GFN1-xTB (tight binding) gives ordered Si0.5Ge0.5 (Pmma) (+1.2% equibiaxial strain in (100)) a lowest zone-center optical phonon frequency (negative if imaginary) of 85.87 cm^-1.